DFT results

Task: estimate the DFT-r2SCAN result for an arsenic atom occupying a sulfur lattice site (As<sub>S</sub>) (site 2 of 4) in ordered W<sub>0.25</sub>Mo<sub>0.75</sub>SSe (P3m1) (25% As) (remark: doubtful).
Answer: net magnetic moment of the simulation cell (spin only) 0.444 μB and max. atomic spin moment m<sub>s</sub> 0.231 μB

Q: What does DFT (LDA) give for the neutral sulfur vacancy (V<sub>S</sub>) in a sheet of HfSSe (36-atom cell, from the pure elements)?
A: The ΔE<sub>f</sub> is 3.58 eV.

Task: estimate the DFT-PBEsol result for a (11-20)-oriented surface of Ni<sub>2</sub>AuIn<sub>2</sub> (P3m1) (8.6 Å film).
Answer: γ<sub>surf</sub> 1.17 J m⁻²

Task: estimate the DFT-r2SCAN result for a (0001)-oriented surface of Sc<sub>2</sub>O<sub>3</sub> (R-3c) (7.2 Å film).
Answer: electron affinity 3.37 eV